First-principles data

Compound & Method & Remark & log10 of the doping limit in cm⁻³ \\
\hline
Ge, doped with 10^20.1 cm⁻³ Ga, grown at 700 °C & VASP (PBEsol with hybrid band edges) & in holes, at the solubility limit & 20.49 \\